Calculated properties

Within r²SCAN, Sc2WN4 (Fd-3m) is found to have a D_calc of 6.43 g/cm³, an energy above the lowest-energy combination of other phases of 38 meV atom⁻¹ and a cohesive energy per atom of 6.43 eV/atom.

The (100) face of GeTa2O6 (Cc, No. 9) was studied in r2SCAN+rVV10, where its surface energy γ equals 0.6 J m-2.

Mg8TcCd8Sn15As32 (P-4, No. 81) was studied in r2SCAN+rVV10, where its total magnetic moment per atom equals 0.0 μ_B/atom.

Within r2SCAN+U, FeAsO3 (R-3, No. 148) (element: Li) is found to have an average binding energy E_b of Li inserted into the lattice voids of 2.64 eV, a V_avg for Li intercalation of 2.64 V, a volume expansion upon Li insertion of 7.5 % and a ΔE vs. competing phases (Li-filled host) of 45 meV atom⁻¹.

Within r²SCAN, V6Rh28Cd7Zn18Si (Cm) is found to have a volume per atom of 14 A^3/atom.

Within r2SCAN+rVV10, the (1-10) face of GdBi15Te16Se16 (P1, No. 1) is found to have a surface energy γ of 0.3 J m-2.

Within r²SCAN, Cs2Li2ZrS4 (P4_2/mcm, No. 132) is found to have a volume per atom of 29 A^3/atom.

Within r2SCAN+rVV10, CaGeAs (P2_1/m, No. 11) is found to have a calculated band-gap energy of 0.0 eV.

Hf2CS2 (P-3m1, No. 164) was studied in r²SCAN, where its D_calc equals 7.74 g/cm³, its energy above the lowest-energy combination of other phases equals 111 meV atom⁻¹, its cohesive energy per atom equals 6.69 eV/atom and its total density of states (TDOS) at E_F equals 0.14 per eV per atom.

Ta2SbO6F3 (I222) was studied in HSE06, where its calculated band-gap energy equals 5.3 eV.

Within r²SCAN, NiIrGe2 (P2_1/m, No. 11) is found to have a calculated band-gap energy of 0.0 eV.

BaGeN2 (C2/c, No. 15) was studied in r²SCAN, where its D_calc equals 5.31 g/cm³, its energy above the lowest-energy combination of other phases equals 178 meV atom⁻¹ and its cohesive energy per atom equals 4.38 eV/atom.